Task: estimate the the study of doping limits (r²SCAN, against HSE06's band edges) result for Al₂₇Sb₂₆N [P1].
Answer: n-type doping limit below the conduction-band bottom -0.09 eV and p-type doping limit above the valence-band top -0.37 eV